Calculated properties

4H-SiC, Mn at the Si position (site 2 of 2), substitution level 1/16 by LDA -> net spin moment of the cell 3 μB, largest spin moment on one atom 2.352 μB
BSe, neutral B-site vacancy in a sheet, 36-atom host supercell by HSEsol (remark: doubtful) -> net spin moment of the cell 0.000 μB, largest spin moment on one atom 0.000 μB
monoclinic VTaO4 (space group C2/m), neutral O-site vacancy (site 2 of 4), 36-atom host supercell by PBEsol (remark: doubtful: it relaxed to a cell whose proportions differ from the given one's by over 8%) -> net spin moment of the cell 14 μB, largest spin moment on one atom 1.774 μB
triclinic V2O5 (space group P-1), Ca at the vanadium position (5-fold site), substitution level 1/8 by GAM -> net spin moment of the cell 1 μB, largest spin moment on one atom 1.068 μB